First-principles data

Within SevenNet-l3i5 (machine-learned potential), InNi4Ce2Si3 [P-4m2, no. 115] is found to have a C44 of 34.21 GPa, a Poisson's ratio from the Hill-averaged bulk and shear moduli of 0.374, an isotropic aggregate VP of 4.896 km s⁻¹, a polycrystalline transverse sound velocity of 2.197 km s⁻¹ and a Debye temperature from elastic constants of 290.9 K.
Within MS-B86bl, IrMoTaMn [F-43m, no. 216] (remark: doubtful) is found to have a V/N of 15.1 A^3/atom.
NiFe6Mn [Pmm2, no. 25] was studied in BEEF-vdW, where its total magnetic moment per atom equals 2.30 Bohr magnetons per atom.
Al5Ni2RhRu2 [R-3m, no. 166] was studied in r²SCAN, where its calculated electronic band gap equals 0.00 eV.
Within PBEsol, HZO (HfZrO4) [P2_1/c, no. 14] is found to have a density of 7.369 g/cc, a mean nearest-neighbour (NN) spacing of 2.079 Å, an a-axis length of 5.807 Å, a lattice constant b of 4.832 Å, a length of lattice vector c of 5.806 Å and a lattice angle β of the conventional cell of 112.6 degrees.
Sn2Pd5Ag5 [Pmmm, no. 47] (ordered, space group Pmmm, 33% unlike pairs) was studied in PBEsol, where its electronic density of states near the Fermi level (within about 0.4 eV) equals 0.356 states/eV per atom and its energy measured from that of the Pmmm ordering with an unlike-pair fraction of 67% equals 18.31 meV/atom.
BaSrGe2Se4 [P2/m] was studied in HSE06, where its average electron effective mass equals 0.25 mₑ.
HfTa2NbC3 [R3m] was studied in PBEsol+DMFT, where its largest long-lived d-shell local moment in the paramagnetic state equals 0.093 μ_B, its largest instantaneous d-shell magnetic moment equals 1.678 μ_B and its mass enhancement m*/m equals 1.022.